First-principles data

We ran r²SCAN+rVV10 on TlIn3Te2 in P3m1 and found that its magnetic moment is 0.0 μB per atom.
We ran r²SCAN+rVV10 on ZnAl2Te in P4/mmm and found that its magnetic moment is 0.0 μB per atom.
We ran DFT (PBEsol) on Sc3TcOs4 in Im-3m and found that its magnetic moment is 0.0 μB per atom.
When PdAs3 in Im-3 is calculated with r²SCAN+rVV10, the magnetic moment is 0.0 μB per atom.
When Ba3Hg2O5 in P-3m1 is calculated with r²SCAN+rVV10, the magnetic moment is 0.0 μB per atom.
We ran r2SCAN meta-GGA on CaGa2S4 in Fddd and found that its magnetic moment is 0.0 μB per atom.
We ran r²SCAN+rVV10 on CaUO4 in R-3m and found that its magnetic moment is 0.0 μB per atom.
We ran r²SCAN+rVV10 on KPdTlP2 in P21/m and found that its magnetic moment is 0.0 μB per atom.